First-principles data

formula & case & functional & remark & result \\
\hline
clean Si(001)-(2×1) & reaction SiH3Cl(g) → SiH2Cl* + H* (dissociative adsorption; SiH2Cl goes to the Ge atom and H to the Si atom) at neighbouring atoms of two dimers in one row (bare Si and bare Ge), surface cell area 2.36 nm² & transition-state theory on r2SCAN+rVV10 & this method missed its lab check on barriers; a state with two lone dangling bonds may have a lower, spin-polarized form & log10 of the rate constant of crossing the barrier in s⁻¹ (from the adsorbed state, 800 °C) 9.7; log10 of the rate constant of crossing the barrier in s⁻¹ (from the adsorbed state, 1000 °C) 10.0 \\
otherwise clean Si(001)-2×1, with one Ga atom in the nearest like top site that isn't bonded to the site & reaction H* + H* → H2(g) (recombinative desorption) at the two atoms of one dimer (Si-H and Si-H), 2.36 nm² cell & transition-state theory on RPBE//r2SCAN+rVV10 & r2SCAN+rVV10 missed its lab check on barriers & log10 of the rate constant of crossing the barrier in s⁻¹ (400 °C) -4.1; log10 of the rate constant of crossing the barrier in s⁻¹ (600 °C) -0.1; log10 of the rate constant of crossing the barrier in s⁻¹ (800 °C) 2.5; log10 of the rate constant of crossing the barrier in s⁻¹ (1000 °C) 4.2 \\